We ran RPBE on rescaled r2SCAN geometries on a freestanding 2.18 nm thick membrane with (111) surface orientation, made of nickel disilicide in Fm-3m (21 atomic layers, both faces Si-terminated and cut 0.78 Å above the next Ni layer, 300 K, current along [10-1]) (remark: not checked against measurements) and found that its Sharvin conductance per unit width is 14.7 G₀/nm, its G_ballistic/A is 0.516 ×10¹⁵ S/m², its (G_bal/A)/(G_bal/A)_bulk is 0.866 and its CRTA conductivity divided by the bulk value at identical τ is 0.679. We ran PBEsol on rescaled r2SCAN geometries on a freestanding 1.07 nm thick membrane with (111) surface orientation, made of nickel monoaluminide in Pm-3m (13 atomic layers, both faces Al-terminated, 300 K, current along [1-21]) (remark: not checked against measurements) and found that its Sharvin conductance per unit width is 9.46 G₀/nm, its G_ballistic/A is 0.683 ×10¹⁵ S/m², its (G_bal/A)/(G_bal/A)_bulk is 0.651 and its CRTA conductivity divided by the bulk value at identical τ is 0.676.